Computed values

| formula | symmetry | theory | bulk modulus [GPa] |
|---|---|---|---|
| CoFe14Mn | R3m, no. 160 | DFT (r2SCAN) | 169 |
| As3InSr3 | Cmce, no. 64 | DFT (r2SCAN) | 43 |